Calculated properties

1,2,4-triazole adsorbed on bare Ru(0001) (coverage 0.99 per nm², intact) was studied in rev-vdW-DF2, where its shortest bond from adsorbate N to surface Ru equals 2.13 Å.